When the reaction Ru(dmbd)(CO)3 → Ru(dmbd)(CO)2* + CO (Ru(dmbd)(CO)3 = tricarbonyl(2,3-dimethylbutadiene)ruthenium) on non-crystalline HfO2 with 6.7 surface OH groups per square nanometer (1.19 nm² periodic slab, gas held at 10 Pa) is calculated with transition-state theory on optB88-vdW//r2SCAN+rVV10 (remark: r2SCAN+rVV10 missed its lab check on sticking probabilities; one patch of a glass that a learned potential made; other bonds change too; the saddle may be that of another motion), the log10 of the net turnover frequency in s⁻¹ at 150 °C, neglecting competing reactions is -8.3, the log10 of the net turnover frequency in s⁻¹ at 250 °C, neglecting competing reactions is -6.9, the log10 of the net turnover frequency in s⁻¹ at 350 °C, neglecting competing reactions is -6.0 and the log10 of the net turnover frequency in s⁻¹ at 450 °C, neglecting competing reactions is -5.3.

We ran transition-state theory on r2SCAN+rVV10 on the reaction O-H* + MoCl5 → O-MoCl4* + HCl at a full inhibitor layer of (dimethylamino)trimethylsilane (bound by SiMe3(NMe2) + H* → SiC3H9* + C2H7N; 2.0 per nm²), less one molecule per cell, on (0001) surface of β-Si3N4 with 6.0 OH and 6.0 NH groups per square nanometre (1.50 nm² periodic slab, gas held at 10 Pa) (remark: not checked against measurements; from a constrained structure, not a true saddle; the slab has a lower form; with estimated vibrations) and found that its log10 of the net turnover frequency in s⁻¹ at 250 °C, neglecting competing reactions is 1.6, its log10 of the net turnover frequency in s⁻¹ at 400 °C, neglecting competing reactions is 1.2 and its log10 of the net turnover frequency in s⁻¹ at 550 °C, neglecting competing reactions is 0.9.

We ran transition-state theory on optB88-vdW//r2SCAN+rVV10 on the reaction C2H5S* → C2H5* + S* at a full inhibitor layer of diethyl sulfide (bound by Et2S → C2H5S* + C2H5*; 2.7 per nm²) on clean W(110) (A = 1.48 nm² per cell) (remark: r2SCAN+rVV10 missed its lab check on layers' densities and losses; the loss may only thin the layer; the product can fall back, so it assumes a further step that takes 1 s; the products may lie far above their lowest places) and found that its log10 of the net turnover frequency in s⁻¹ at 150 °C, neglecting competing reactions is 9.6, its log10 of the net turnover frequency in s⁻¹ at 250 °C, neglecting competing reactions is 7.9, its log10 of the net turnover frequency in s⁻¹ at 350 °C, neglecting competing reactions is 6.6 and its log10 of the net turnover frequency in s⁻¹ at 450 °C, neglecting competing reactions is 5.7.

We ran transition-state theory on ωB97M-V//r2SCAN+rVV10 on the reaction O-[C3H9Si]* + RuCpEt(CO)2 → O-Ru(C5H5)(CO)2* + [C3H9Si]Et (RuCpEt(CO)2 = dicarbonyl(cyclopentadienyl)(ethyl)ruthenium) at a full inhibitor layer of (dimethylamino)trimethylsilane (bound by SiMe3(NMe2) + H* → SiC3H9* + C2H7N; 0.7 per nm²) on methylated amorphous SiO2 with 2.8 Si-CH3/nm² and 1.4 OH/nm² (model of SiOCH) (1.45 nm² periodic slab, gas held at 10 Pa) (remark: not checked against measurements; a higher saddle may lie on the way; a spectator ligand has slipped on or left its metal; one patch of a glass that a learned potential made; the slab may have a lower form; with estimated vibrations) and found that its log10 of the net turnover frequency in s⁻¹ at 150 °C, neglecting competing reactions is -38.4, its log10 of the net turnover frequency in s⁻¹ at 250 °C, neglecting competing reactions is -31.4 and its log10 of the net turnover frequency in s⁻¹ at 350 °C, neglecting competing reactions is -26.6.

When the reaction O-H* + Ru(cymene)(chd) → O-Ru(cymene)(chd·H)* (Ru(cymene)(chd) = (1,3-cyclohexadiene)(p-cymene)ruthenium) on amorphous TiO2 with 4.1 OH per nm² (1.46 nm² cell, gas at 10 Pa) is calculated with transition-state theory on HSE06-D3(BJ)//r2SCAN+rVV10 (remark: r2SCAN+rVV10 missed its lab check on sticking probabilities; a lower path may exist; one patch of a glass that a learned potential made; the product can fall back, so it assumes a further step that takes 1 s), the log10 of the net turnover frequency in s⁻¹ at 150 °C, neglecting competing reactions is 2.4, the log10 of the net turnover frequency in s⁻¹ at 250 °C, neglecting competing reactions is 0.8, the log10 of the net turnover frequency in s⁻¹ at 350 °C, neglecting competing reactions is -1.8 and the log10 of the net turnover frequency in s⁻¹ at 450 °C, neglecting competing reactions is -3.8.

When the reaction [CHO2]* + Ru(tmm)(CO)3 → [CHO2]Ru(tmm)(CO)2* + CO (Ru(tmm)(CO)3 = tricarbonyl(trimethylenemethane)ruthenium) at a full inhibitor layer of HCOOH (bound by HCOOH → CHO2* + ½ H2; 7.6 per nm²) on clean Ru(0001) (1.57 nm² periodic slab, gas held at 10 Pa) is calculated with transition-state theory on rev-vdW-DF2//r2SCAN+rVV10 (remark: not checked against measurements; an unconfirmed saddle; with estimated vibrations), the log10 of the net turnover frequency in s⁻¹ at 150 °C, neglecting competing reactions is -23.4, the log10 of the net turnover frequency in s⁻¹ at 250 °C, neglecting competing reactions is -19.2 and the log10 of the net turnover frequency in s⁻¹ at 350 °C, neglecting competing reactions is -16.3.

We ran transition-state theory on r2SCAN+rVV10 on the reaction O-H* + Hf(NMe2)4 → O-Hf(NMe2)3* + HNMe2 (Hf(NMe2)4 = tetrakis(dimethylamido)hafnium) at a full inhibitor layer of aniline (bound by aniline + OH* → C6H6N* + H2O; 4.5 per nm²), less one molecule per cell, on non-crystalline Al2O3 with 7.2 surface OH groups per square nanometer (1.11 nm² periodic slab, gas held at 10 Pa) (remark: not checked against measurements; from a constrained structure, not a true saddle; one patch of a glass that a learned potential made; the final products' energy is unknown; the slab has a lower form; with estimated vibrations) and found that its log10 of the net turnover frequency in s⁻¹ at 150 °C, neglecting competing reactions is -49.0, its log10 of the net turnover frequency in s⁻¹ at 250 °C, neglecting competing reactions is -40.8 and its log10 of the net turnover frequency in s⁻¹ at 350 °C, neglecting competing reactions is -35.3.

When the reaction O-H* + Hf(NMe2)4 → O-Hf(NMe2)3* + HNMe2 (Hf(NMe2)4 = tetrakis(dimethylamido)hafnium) at a full inhibitor layer of trimethoxy(propyl)silane (bound by Si(nPr)(OMe)3 + H* → SiC5H13O2* + CH4O; 1.6 per nm²), less one molecule per cell, on non-crystalline Ta2O5 with 4.7 surface OH groups per square nanometer (1.27 nm² periodic slab, gas held at 10 Pa) is calculated with transition-state theory on optB88-vdW//r2SCAN+rVV10 (remark: not checked against measurements; a higher saddle may lie on the way; an unconfirmed saddle; one patch of a glass that a learned potential made; the slab has a lower form; with estimated vibrations), the log10 of the net turnover frequency in s⁻¹ at 150 °C, neglecting competing reactions is 4.1, the log10 of the net turnover frequency in s⁻¹ at 250 °C, neglecting competing reactions is 4.1 and the log10 of the net turnover frequency in s⁻¹ at 350 °C, neglecting competing reactions is 3.2.

We ran transition-state theory on rev-vdW-DF2//r2SCAN+rVV10 on the reaction [C5H7O2]* + HfCl4 → Cl* + [C5H7O2]HfCl3* at a full inhibitor layer of acetylacetone (enol) (bound by Hacac → C5H7O2* + ½ H2; 2.7 per nm²) on clean Co(0001) (1.47 nm² periodic slab, gas held at 10 Pa) (remark: not checked against measurements; from a constrained structure, not a true saddle; the product can fall back, so it assumes a further step that takes 1 s; with estimated vibrations) and found that its log10 of the net turnover frequency in s⁻¹ at 150 °C, neglecting competing reactions is -3.4, its log10 of the net turnover frequency in s⁻¹ at 250 °C, neglecting competing reactions is -5.1 and its log10 of the net turnover frequency in s⁻¹ at 350 °C, neglecting competing reactions is -6.3.

When the reaction Ge-H* + BCl3 → Ge-BCl2* + HCl on Ge(100)-(2×1) with H-Ge-Ge-H surface dimers (one H per dimer atom) (1.28 nm² periodic slab, gas held at 10 Pa) is calculated with transition-state theory on optB88-vdW//r2SCAN+rVV10 (remark: r2SCAN+rVV10 missed its lab check on sticking probabilities; with estimated vibrations), the log10 of the net turnover frequency in s⁻¹ at 150 °C, neglecting competing reactions is -11.5, the log10 of the net turnover frequency in s⁻¹ at 250 °C, neglecting competing reactions is -9.2, the log10 of the net turnover frequency in s⁻¹ at 350 °C, neglecting competing reactions is -7.6 and the log10 of the net turnover frequency in s⁻¹ at 450 °C, neglecting competing reactions is -6.5.

We ran transition-state theory on optB88-vdW//r2SCAN+rVV10 on the reaction [C4H7O]* + MoOCl4 → Cl* + [C4H7O]MoOCl3* at a full inhibitor layer of butanal (bound by butanal → C4H7O* + ½ H2; 5.6 per nm²) on bare TiN(100) (1.78 nm² cell, gas at 10 Pa) (remark: not checked against measurements; each molecule is taken to wait as the bound ion; no saddle was found; the adsorbed precursor is ionized, so this holds only at about one per cell; the product can fall back, so it assumes a further step that takes 1 s; the products lie above the transition state; with estimated vibrations) and found that its log10 of the net turnover frequency in s⁻¹ at 250 °C, neglecting competing reactions is -10.2, its log10 of the net turnover frequency in s⁻¹ at 400 °C, neglecting competing reactions is -9.3 and its log10 of the net turnover frequency in s⁻¹ at 550 °C, neglecting competing reactions is -10.3.

We ran transition-state theory on rev-vdW-DF2//r2SCAN+rVV10 on the reaction RuO4 → RuO3* + O* at a full inhibitor layer of 2,2,6,6-tetramethyl-3,5-heptanedione (enol) (bound by Hthd → C11H19O2* + ½ H2; 1.3 per nm²), less one molecule per cell, on bare Cu(111) (1.48 nm² cell, gas at 10 Pa) (remark: not checked against measurements; the inhibitors move aside, over an unknown barrier; the product can fall back, so it assumes a further step that takes 1 s; with estimated vibrations) and found that its log10 of the net turnover frequency in s⁻¹ at 150 °C, neglecting competing reactions is -7.0, its log10 of the net turnover frequency in s⁻¹ at 250 °C, neglecting competing reactions is -5.5 and its log10 of the net turnover frequency in s⁻¹ at 350 °C, neglecting competing reactions is -4.5.